DFT results

K<sub>4</sub>Hf<sub>5</sub>O<sub>12</sub> in P-3m1, #164
functional: G0W0@r2SCAN
p-type Fermi surface complexity factor N<sub>v</sub>*K* from G0W0: 1.6
single-shot GW effective mass of holes in the lightest direction: 1.55 m_e
assured N<sub>v</sub>*K* for holes from single-shot GW: 1.6
assured valence-band density of states effective mass in the G0W0 approximation: 3.13 m_e

Y<sub>5</sub>BiP<sub>4</sub> in R-3m, #166
functional: r2SCAN+rVV10
net magnetization: 0.00 μ_B/atom

Ag<sub>2</sub>InGaTe<sub>4</sub> in I-4, #82
functional: phonons at Γ and the response to a field (r2SCAN+rVV10)
zero-frequency dielectric constant ε(0) given to AMSET: 12.1
effective polar phonon energy: 21 meV

nitryl hexafluoroantimonate in Cmmm, #65
functional: HSE06 with spin-orbit coupling
HSE06 spin splitting at the conduction band minimum: 0.000 meV
HSE06+SOC band gap: 5.76 eV
HSE06 spin splitting at the valence band maximum: 0.000 meV
linear spin-splitting coefficient at the valence band maximum (HSE06): 0.00 eV Å
linear spin-splitting coefficient at the conduction band minimum (HSE06): 0.00 eV Å
offset of the smallest direct gap above the band gap from the HSE06 hybrid functional with spin-orbit interaction: 0.06 eV

ZrSb<sub>2</sub>H in R3m, #160
functional: optB86b-vdW
ΔH<sub>f</sub>: -0.35 eV/atom

AgInGeSe4 in I-4
functional: G0W0 with spin-orbit coupling
calculated electronic band gap: 1.99 eV
lab value: AgInGeSe4 (tetragonal): band gap 1.58 eV

YBiO<sub>4</sub> in P2/c, #13
functional: r2SCAN
calculated direct band gap: 1.22 eV

ScIn<sub>2</sub>S<sub>4</sub> in R-3m, #166
functional: r2SCAN
logarithmic moment ω<sub>log</sub> of the Eliashberg spectral function at the r2SCAN level: 9.1 meV
intrinsic London penetration depth calculated with r²SCAN: 129 nm
clean-limit coherence length (r2SCAN): 24 nm
Fermi-surface variation of the superconducting energy gap Δ calculated with r2SCAN: 47 %
r2SCAN product λ⟨ω²⟩ of EPC constant and mean square phonon frequency: 249 meV²